DFT-r2SCAN gives CsCuF6 (cesium copper fluoride) (R-3, No. 148) (remark: doubtful: two programs disagree under PBEsol) a volume of 16.4 Å³/atom.
optPBE-vdW predicts that YGe2 (yttrium germanide) (I4/mmm, No. 139) has a volume of 21.6 Å³/atom.
SevenNet-l3i5 (machine-learned potential) predicts that TaZnAl2 (P4/mmm) has a bulk modulus of 125 GPa.
DFT-r2SCAN gives intermetallic Zr2CrAu (P4/mmm, No. 123) a formation energy of -0.17 eV/atom.
DFT-PBEsol predicts that Al2F3 (aluminum fluoride) (C2/m, No. 12) (with the lattice vectors of In2F3) has an onset of strong absorption (10 per μm) of 1.175 eV, a reflectance at 589 nm of 14.77 %, a refractive index at 589 nm of 1.561, an extinction coefficient at 589 nm of 0.876, a refractive index at 193 nm of 0.771 and an extinction coefficient at 193 nm of 0.764.
MACE-MPA-0 (machine-learned potential) predicts that BaAgNiAl5 (C2/c) has a transverse speed of sound in a polycrystal of 2.965 km/s and an elastic Debye temperature of 363.4 K.
DFT-HSE06 gives Pt3Ni3Zn2 (Pmmm) a volume of 13.5 Å³/atom.
DFT-r2SCAN gives La2Ni4CuSi3 (lanthanum nickel copper silicide) (P-4m2, No. 115) ((110)-plane biaxial strain: -1.5%, cell clamped out of plane) a mean distance to the nearest neighbour of 2.489 Å, a shortest distance from Cu to its first shell of neighbours of 2.373 Å and a longest distance from Cu to its first shell of neighbours of 2.373 Å.
DFT-PBEsol gives NiMnTe2O8 (P-3m1, No. 164) a lowest optical phonon at the zone centre (negative if imaginary) of 83.66 cm⁻¹.
DFT-HSE06 gives AgAuGa2Se4 (C2) a calculated band gap of 0.81 eV.
SevenNet-0 (machine-learned potential) predicts that HfO2 (hafnium oxide) (Pbcn, No. 60) (uniaxial strain ε = -1.5% along [001]) has an energy relative to the unstrained cell of 1.823 meV/atom and a uniaxial stress, positive in tension of -3.137 GPa.
DFT-r2SCAN predicts that PbFCl-type GdOCl (uniaxial strain ε = -3% along [001]) has a calculated band gap of 4.28 eV.
DFT-HSE06 gives Bi2Ba5OSe (P4/mmm, No. 123) (with the lattice vectors of Ba5Bi2OTe) a calculated smallest direct gap of 1.091 eV, a shear modulus (Hill average) of 19.70 GPa, a Young's modulus (Hill average) of 48.48 GPa, an elastic constant C11 of 60.42 GPa, an elastic constant C12 of 16.18 GPa and an elastic constant C13 of 16.27 GPa.
DFT-PBEsol predicts that MgHgGe2P4 (I-4) (remark: doubtful) has a mean electronic relative permittivity of 12.66 and a long-wavelength refractive index (mean over directions) of 3.558.
rVV10 predicts that ZrTa2VS8 (zirconium tantalum vanadium sulfide) (P2/m, No. 10) has a volume of 20.4 Å³/atom.
MACE-MPA-0 (machine-learned potential) gives Zn3SeTe2 (C222, No. 21) ((001) in-plane biaxial strain of +1.5%) a volume of 25.2 Å³/atom.
DFT-r2SCAN gives Rb5CuBiAs (rubidium copper bismuth arsenide) (R3m, No. 160) a calculated band gap of 0.75 eV.
MACE-MPA-0 (machine-learned potential) predicts that Zr2PdAu3Al2 (P3m1) (remark: without LO-TO splitting) has a highest zone-center phonon of 273 cm-1.
SevenNet-l3i5 (machine-learned potential) predicts that Zr3IrPdIn3 (P-6) has a volume of 20.9 Å³/atom.
DFT-HSE06 gives intermetallic V6AlSn (Pm-3, No. 200) a magnetic moment of 0.36 μB/atom.
DFT-r2SCAN gives MnCr3Te4 (manganese chromium telluride) (P-42m, No. 111) a magnetic moment of 0.08 μB/atom.
optB88-vdW predicts that intermetallic CuIn5 (Cmmm, No. 65) (remark: doubtful: it includes the strain energy of another functional's geometry) has a formation energy of 0.17 eV/atom.
r2SCANh gives EuFCl (P4/nmm, No. 129) (+2% uniaxial deformation along [001], cell otherwise fixed) a calculated band gap of 1.87 eV.
PBE0 predicts that LiCd2InSe4 (lithium cadmium indium selenide) (I-42m, No. 121) ((001) in-plane biaxial strain of -3%) has a calculated smallest direct gap of 2.633 eV.